DFT results

Formula & Case & Method & Remark & Result \\
\hline
reaction CH3C(CH3)CHC(CH3)CH3* → Hdmpd* + H* on Ru(10-11) & Hdmpd: 2,4-dimethyl-1,3-pentadiene & harmonic transition-state theory on optB88-vdW//rev-vdW-DF2 & the same calculation in rev-vdW-DF2 missed its lab check on barriers & log10(k_f/s⁻¹) at 200 °C 12.6; log10(k_f/s⁻¹) at 300 °C 12.8; log10(k_f/s⁻¹) at 400 °C 12.9; log10 of the reverse rate constant in s⁻¹ at 300 °C, per site at unit coverages 5.4 \\
the reaction MoOCl3* + Zn* → MoOCl2* + ZnCl* on Mo(110) & - & harmonic transition-state theory on rev-vdW-DF2 & this method missed its lab check on barriers; only an estimate, as no saddle converged & log10 k_fwd (s⁻¹ per site, unit coverages) at 200 °C 5.2; log10 k_fwd (s⁻¹ per site, unit coverages) at 300 °C 6.6; log10 k_fwd (s⁻¹ per site, unit coverages) at 400 °C 7.5; log10 of the reverse rate constant in s⁻¹ at 300 °C, per site at unit coverages 8.4 \\